crystal	space group	system	method	ΔHf [eV atom⁻¹]
BaCrHO2	#63	-	PBE	-1.8
half-Heusler LiMgSb	F-43m	-	PBE	-0.6
Y2MgGeO6	#14	-	r2SCAN	-3.1
Zn2Sn2AsP3	P3m1	-	r2SCAN	-0.2
CaGeSi	#186	no spin	r2SCAN	-0.5
Mg2Os4IrSi3	#160	-	r2SCAN	-0.3
IrF5	#20	-	r2SCAN	-1.6
Tl2CoVCl6	#225	-	r2SCAN+U	-1.3
RbNaCu2O4	#2	-	r2SCAN+rVV10	-1.1
Bi2FeCrO6	#146	-	r2SCAN	-1.6
Sc2Co3Si	#166	-	r2SCAN	-0.5
GeAs4Te5	#156	-	r2SCAN+rVV10	0.0